Simulation summary

Ra₂PdO₃(001) in Immm, film thickness 6.7 Å / PET-MAD-S 1.6 (machine-learned potential) / E_surf: 0.39 J/m2
K2NiF4-type Ca2SiO4 in I4/mmm, (100) surface, 7.1 Å film / r2SCAN / E_surf: 1.30 J/m2
YCoSi(100) in P4/nmm, film thickness 3.9 Å / BEEF-vdW (remark: doubtful: it includes the strain energy of another functional's geometry) / E_surf: 1.72 J/m2
HfCuGe₂(101) in P4/nmm, film thickness 3.5 Å / PET-OMat-S (machine-learned potential) / E_surf: 1.34 J/m2